r2SCAN+rVV10 gives Ag2MgGeTe4 in I-4 a density-of-states mass of the electrons of 0.55 mₑ, an electron mass in the lightest direction of 0.29 mₑ, an electron mass in the heaviest direction of 0.31 mₑ, an electrons' distance to the next band at their edge of 1.93 eV, a density-of-states mass of the holes of 0.67 mₑ and a hole mass in the lightest direction of 0.44 mₑ.
DFT (r2SCAN) gives Zr6PdSb2 in P-62m a magnetic moment of 0.00 μB/atom.
HSE06 with spin-orbit coupling predicts that In2Sb2Te3Se2 in R-3m has a band gap by HSE06 with spin-orbit coupling of 0.35 eV, an inversion energy by HSE06 (negative if inverted) of 0.35 eV and a topological band gap by HSE06 of 0.00 eV.
hybrid DFT (HSE06) predicts that CuNH2 in Cmcm has a calculated least direct gap of 3.58 eV.